Calculated properties

Within DFT (LDA), an isolated sheet of tantalum molybdenum sulfide (Ta4MoS10) is found to have a density of states N(E) averaged over approximately E_F ± 0.2 eV of 0.506 states/eV per atom.